Pb3SeTe2 (P-3m1); PBE0; calculated band gap 1.65 eV